crystal  symmetry  method  lattice constant a [Å]  lattice constant b [Å]  lattice constant c [Å]
V2O5  P1  r²SCAN+D3(BJ)  7.433  7.443  7.432